DFT results

[DFT (r2SCAN)] Ir₂Al₃ (space group P-3m1), neutral iridium vacancy, cell size N_atoms = 45: D(E) averaged from about 0.4 eV below to about 0.4 eV above EF = 0.441 states/eV per atom
[DFT (r2SCAN)] Zr₅Sn₃P (space group P6₃/mcm): D(E) averaged from about 0.4 eV below to about 0.4 eV above EF = 0.489 states/eV per atom
[DFT (PBEsol)] Nb₂W₃Mo₆ (space group C2/m): D(E) averaged from about 0.4 eV below to about 0.4 eV above EF = 0.540 states/eV per atom
[r2SCAN+SOC] ordered TaAs₁.₅P₀.₅ (space group C2/m), lead on the arsenic site (8-fold site), 1 in every 18 substituted: D(E) averaged from about 0.4 eV below to about 0.4 eV above EF = 0.198 states/eV per atom